First-principles data

| crystal | case | method | remark | Hf 4f7/2 BE (vs. E$_{vac}$ of the adsorbate-free surface, one-point calibration to experiment) [eV] |
|---|---|---|---|---|
| fluorinated monoclinic HfO2(001), with 7.6 bridging F per nm² | surface Hf atom (bonded to 2 F and 3 O, and to 2 F of the adsorbate; 0.8 Å below the adsorbate-free surface's top heavy atom) beside reacted F2 (split into 2 × F (on Hf)), coverage 0.95 per nm² | HSE06 ΔSCF on r2SCAN+rVV10 geometries | its lab check passed, but had no case like this; one of several forms of this termination; the surface is metastable, as it has a lower form; its calibration, in a metal, may not carry over; other products may be lower; less sure for a transition metal in a compound | 23.41 |